Simulation summary

an O vacancy with added N near the interface of amorphous Al2O3 on amorphous InGa3Zn2O8, 1.1 Å into the amorphous InGa3Zn2O8 from interface 1 by TASK (remark: one site in one model; includes a wider rearrangement of the stack; the same calculation in HSE06 missed its lab check) → E_t − E_v (+2/-1), a-InGa3Zn2O8 1.05 eV
an O vacancy with added NH near the interface of amorphous HfO2 on amorphous InGa3Zn2O8, 0.7 Å into the amorphous InGa3Zn2O8 from interface 1 by r2SCAN meta-GGA (remark: one site in one model; a metastable level in HSE06; the glass itself may hold the carrier; the passivant doesn't stay bonded at the defect; includes a wider rearrangement of the stack; the same calculation in HSE06 missed its lab check) → E_t − E_v (+4/+3), a-InGa3Zn2O8 1.31 eV, E_t − E_v (+3/+2), a-InGa3Zn2O8 1.50 eV, E_t − E_v (+2/+1), a-InGa3Zn2O8 1.49 eV